Simulation summary

- CsNaS in P-6m2: PBEsol lowest optical phonon frequency at Γ (imaginary shown as negative) 70.47 cm-1, mean high-frequency relative permittivity 3.916, directionally averaged long-wavelength refractive index 1.979
- AlGeP in Cm: r2SCAN volume 21.4 Å³/atom